First-principles data

When a C atom (in CH3In; bonded to 3 H and In) of reacted InMe3 (split into CH3In (on Ta) and 2 × CH3 (on Ta)) on distorted, bare (100) slab of cubic TaN (θ = 0.65 nm⁻²) is calculated with r2SCAN ΔSCF on r2SCAN+rVV10 geometries (remark: not checked against measurements; the thin slab distorts; the surface is metastable, as it has a lower form; the slab is probably too thin, so it may be 0.4 eV off; other products may be lower), the initial-state part of the C 1s shift (relative to C bonded to 3 H and In in gaseous InMe3, after adding the adsorbate-free surface's work function) is 0.28 eV.
When a C atom (bonded to H, 2 C and Hf; one of 5 alike) of intact adsorbed HfCp(NMe2)3 on adsorbate-free Ru (0001) facet (θ = 0.99 nm⁻²) is calculated with r2SCAN ΔSCF on r2SCAN+rVV10 geometries (remark: not checked against measurements), the initial-state part of the C 1s shift (relative to C bonded to H, 2 C and Hf in gaseous HfCp(NMe2)3, after adding the adsorbate-free surface's work function) is 1.95 eV.